Simulation summary

According to r2SCAN, Sr2La2MgTi3O12 in No. 1 has a phononic thermal conductivity κ_ph parallel to the crystallographic a axis at 300 K from the BTE at the r2SCAN level of 2.58 W m⁻¹ K⁻¹, a phonon thermal conductivity along b at 300 K from r²SCAN Boltzmann transport calculations of 2.48 W m⁻¹ K⁻¹, a c-axis lattice thermal conductivity at 300 K from the Boltzmann transport equation with r2SCAN of 2.19 W m⁻¹ K⁻¹, a κ-weighted median phonon MFP (r2SCAN, BTE, 300 K) of 5.7 nm, an average LTC at 300 K excluding isotope scattering, from r2SCAN Boltzmann transport calculations of 2.42 W m⁻¹ K⁻¹ and a relative weight of four-phonon processes in the scattering of heat-conducting phonons at 300 K (r2SCAN Boltzmann transport) of 11.7 %.